Computed values

We ran r2SCAN+D3(BJ) on a neutral missing Ga atom (VGa) (next to 1 As and 3 P) in In2GaP2As (Pm) (24-atom supercell, elemental reference states) (remark: doubtful: it includes the strain energy of another functional's geometry) and found that its formation enthalpy is 4.42 eV.